{"formula": "B4Th(100)", "sg": "P4/mbm", "case": "outermost layer ThB, subsurface B", "xc": "DFT-r2SCAN", "E_surf [J m-2]": 2.35}
{"formula": "GeNi2Sr(10-11)", "sg": "P6_3/mmc", "case": "outermost layer a half layer of Ge, subsurface Ni", "xc": "DFT-r2SCAN", "E_surf [J m-2]": 1.36}